Calculated properties

Tl2Ti(IO3)6 (R-3) by r2SCAN meta-GGA -> electric field gradient (EFG) Vzz at thallium nuclei 3.81 ×10²¹ V/m², (Vxx − Vyy)/Vzz at the Tl site 0.00, electric field gradient (EFG) Vzz at titanium nuclei -0.32 ×10²¹ V/m², (Vxx − Vyy)/Vzz at the Ti site 0.00, unsigned quadrupole coupling constant (QCC) of Ti 1.88 MHz, highest Ti NQR frequency 0.403 MHz
ScPdZn (P-62m) by r2SCAN meta-GGA -> electric field gradient (EFG) Vzz at scandium nuclei 0.93 ×10²¹ V/m², (Vxx − Vyy)/Vzz at the Sc site 0.44, unsigned quadrupole coupling constant (QCC) of Sc 4.92 MHz, highest Sc NQR frequency 1.03 MHz, electric field gradient (EFG) Vzz at zinc nuclei 1.70 ×10²¹ V/m², (Vxx − Vyy)/Vzz at the Zn site 0.11
bismuth indium sulfide (BiIn3S6) (P2_1/m) by r²SCAN+rVV10 -> electric field gradient (EFG) Vzz at bismuth nuclei -16.6 ×10²¹ V/m², (Vxx − Vyy)/Vzz at the Bi site 0.09, unsigned quadrupole coupling constant (QCC) of Bi 169 MHz, highest Bi NQR frequency 28.2 MHz
La-Ni-Zn-Al compound LaNi2ZnAl4 (Immm) by r2SCAN meta-GGA -> electric field gradient (EFG) Vzz at aluminum nuclei 1.94 ×10²¹ V/m², (Vxx − Vyy)/Vzz at the Al site 0.93, unsigned quadrupole coupling constant (QCC) of Al 6.89 MHz, highest Al NQR frequency 1.84 MHz
silver manganese chromium sulfide (AgMnCrS4) (Imma) by r2SCAN meta-GGA -> electric field gradient (EFG) Vzz at silver nuclei -0.82 ×10²¹ V/m², (Vxx − Vyy)/Vzz at the Ag site 0.05, electric field gradient (EFG) Vzz at manganese nuclei -1.72 ×10²¹ V/m², (Vxx − Vyy)/Vzz at the Mn site 0.51, unsigned quadrupole coupling constant (QCC) of Mn 13.7 MHz, highest Mn NQR frequency 3.93 MHz
Zr5Sn3P (P63/mcm) by r2SCAN meta-GGA -> electric field gradient (EFG) Vzz at tin nuclei -12.6 ×10²¹ V/m², (Vxx − Vyy)/Vzz at the Sn site 0.94, electric field gradient (EFG) Vzz at phosphorus nuclei 1.80 ×10²¹ V/m², (Vxx − Vyy)/Vzz at the P site 0.00
strontium silver indium fluoride (SrAg2InF8) (P-1) by r2SCAN meta-GGA -> electric field gradient (EFG) Vzz at indium nuclei 12.6 ×10²¹ V/m², (Vxx − Vyy)/Vzz at the In site 0.33, unsigned quadrupole coupling constant (QCC) of In 235 MHz, highest In NQR frequency 38.7 MHz
Sr2Cu3AuSb4 (P-4m2) by r2SCAN meta-GGA -> electric field gradient (EFG) Vzz at strontium nuclei 1.17 ×10²¹ V/m², (Vxx − Vyy)/Vzz at the Sr site 0.03, unsigned quadrupole coupling constant (QCC) of Sr 8.60 MHz, highest Sr NQR frequency 1.43 MHz
Mg-Rh-Al compound MgRhAl11 (C2/m) by r2SCAN meta-GGA -> electric field gradient (EFG) Vzz at magnesium nuclei -0.63 ×10²¹ V/m², (Vxx − Vyy)/Vzz at the Mg site 0.44, unsigned quadrupole coupling constant (QCC) of Mg 3.04 MHz, highest Mg NQR frequency 0.879 MHz, electric field gradient (EFG) Vzz at rhodium nuclei -0.71 ×10²¹ V/m², (Vxx − Vyy)/Vzz at the Rh site 0.96
lithium holmium selenide (LiHoSe2) (R-3m) by r2SCAN meta-GGA -> electric field gradient (EFG) Vzz at lithium nuclei 0.007 ×10²¹ V/m², (Vxx − Vyy)/Vzz at the Li site 0.00, unsigned quadrupole coupling constant (QCC) of Li 0.0070 MHz, highest Li NQR frequency 0.0035 MHz, electric field gradient (EFG) Vzz at selenium nuclei -0.34 ×10²¹ V/m², (Vxx − Vyy)/Vzz at the Se site 0.00
BaSn5Te6 (C2/m) by r²SCAN+rVV10 -> electric field gradient (EFG) Vzz at barium nuclei -1.05 ×10²¹ V/m², (Vxx − Vyy)/Vzz at the Ba site 0.11, unsigned quadrupole coupling constant (QCC) of Ba 6.01 MHz, highest Ba NQR frequency 3.01 MHz
Mn-Ni compound MnNi5 (Cmmm) by r2SCAN meta-GGA -> electric field gradient (EFG) Vzz at manganese nuclei 0.43 ×10²¹ V/m², (Vxx − Vyy)/Vzz at the Mn site 0.10, unsigned quadrupole coupling constant (QCC) of Mn 3.40 MHz, highest Mn NQR frequency 1.02 MHz